Calculated properties

When La2PSe [P4/mmm] is calculated with PET-OMat-S (machine-learned potential), the lowest Γ-point phonon frequency excluding acoustic modes (imaginary reported as negative) is 78.81 cm-1.

We ran vdW-DF-cx on YAuAl2 [Cmcm] and found that its density of electronic states g(E) within roughly 0.2 eV on either side of the Fermi level is 0.338 states/eV per atom.